Calculated properties

low-density a-InGaZnO4 (ρ = 5.24 g/cm³), O atom (bonded to 2 Ga and 1 Zn; 2.37 Å from the defect) at interstitial H (charge -1; as a hydroxyl; nearest metals In at 2.6 Å, Zn at 2.6 Å, Ga at 3.0 Å, Ga at 3.0 Å and Ga at 3.1 Å)
functional: DFT (r2SCAN)
remark: such values missed their lab check; a learned potential made the glass; metals trap two of the electrons, and in HSE06 such forms are almost never as stable as charge +1
C_Q(¹⁷O): -3.22 MHz
ηQ: 0.73